Simulation summary

DFT-r2SCAN run on RhPb₂ (I4/mcm, #140) (remark: metallic, and in good metals electrons carry most of the heat) finished: bulk over shear modulus = 2.75, longitudinal sound speed = 3.25 km/s, transverse sound speed = 1.61 km/s, mean sound speed = 1.81 km/s, Debye temperature = 192 K, minimum lattice thermal conductivity = 0.46 W/(m K)
DFT-r2SCAN run on MgFePt₆ (P4/mmm, #123) (remark: metallic, and in good metals electrons carry most of the heat) finished: bulk over shear modulus = 2.50, longitudinal sound speed = 4.45 km/s, transverse sound speed = 2.27 km/s, mean sound speed = 2.55 km/s, Debye temperature = 308 K, minimum lattice thermal conductivity = 0.83 W/(m K)
DFT-r2SCAN run on FePt5 (P4/mmm) (remark: metallic, and in good metals electrons carry most of the heat) finished: bulk over shear modulus = 3.49, longitudinal sound speed = 4.21 km/s, transverse sound speed = 1.92 km/s, mean sound speed = 2.16 km/s, Debye temperature = 262 K, minimum lattice thermal conductivity = 0.74 W/(m K)
DFT-r2SCAN run on zinc blende CrN (remark: metallic, and in good metals electrons carry most of the heat) finished: bulk over shear modulus = 2.30, longitudinal sound speed = 8.22 km/s, transverse sound speed = 4.32 km/s, mean sound speed = 4.83 km/s, Debye temperature = 655 K, minimum lattice thermal conductivity = 1.9 W/(m K)